Calculated properties

3R-TaS2 (R3m) / vdW-DF3-opt2 / E_f: -1.14 eV per atom; vs experiment: TaS2 (phase not stated): formation enthalpy -354 kJ/mol (298.15 K)
ThSiO4 (P21/c) / r2SCAN meta-GGA / E_f: -3.61 eV per atom; vs experiment: formation enthalpy -2110.8 kJ/mol, or -3.6462 eV/atom (huttonite, 298.15 K)
Fe7Ga3As (P63/mmc, hexagonal) / r2SCAN meta-GGA / E_f: -0.03 eV per atom
VRuP (F-43m, cubic) / r2SCAN meta-GGA / E_f: -0.63 eV per atom
NaCaMgAlS4 (Pc) / r2SCAN meta-GGA / E_f: -1.67 eV per atom
YAg3OBr4 (P4/nmm, tetragonal) / r2SCAN meta-GGA / E_f: -1.36 eV per atom
CaZnBr4 (Pnma) / r2SCAN+rVV10 / E_f: -1.62 eV per atom
antifluorite Be2Si / r2SCAN meta-GGA / E_f: 0.25 eV per atom
double perovskite barium nickel tungstate / r2SCAN+U / E_f: -2.62 eV per atom
La3Os (Pnma, orthorhombic) / r2SCAN meta-GGA / E_f: -0.17 eV per atom
Os2TiAl (Fm-3m, cubic) / DFT (PBEsol) / E_f: -0.55 eV per atom
Fe8Co7Pd (Pm-3m) / r2SCAN meta-GGA / E_f: -0.17 eV per atom
K2NaAgAl4S8 (P212121, orthorhombic) / r2SCAN+rVV10 / E_f: -1.32 eV per atom
Mg2W3O8 (P213) / r2SCAN meta-GGA / E_f: -2.30 eV per atom
Ca3LaO4 (R-3m, rhombohedral) / r2SCAN meta-GGA / E_f: -3.13 eV per atom
Ta2VB3O12 (I41/amd, tetragonal) / r2SCAN meta-GGA / E_f: -2.72 eV per atom
Pd2Au2H (I4/mmm, tetragonal) / r2SCAN meta-GGA / E_f: -0.05 eV per atom
SrMg2As2 (P-3m1) / r2SCAN+rVV10 / E_f: -1.16 eV per atom
BaLaAg2O4 (P4/mmm, tetragonal) / r2SCAN meta-GGA / E_f: -1.91 eV per atom
SrBe2B (Cmmm, orthorhombic) / r2SCAN+rVV10 / E_f: 0.15 eV per atom
Y3CO (C2, monoclinic) / r2SCAN meta-GGA / E_f: -1.54 eV per atom
Cd4In2SiAs6 (P212121), no spin / r2SCAN+rVV10 / E_f: -0.13 eV per atom
hexagonal alpha-aluminum sulfide / r2SCAN meta-GGA / E_f: -1.24 eV per atom; vs experiment: formation enthalpy -724 kJ/mol (single crystal, 298 K)
NaLiZn3Ge3P4S4 (P-4, tetragonal) / HSE06 hybrid DFT / E_f: -0.60 eV per atom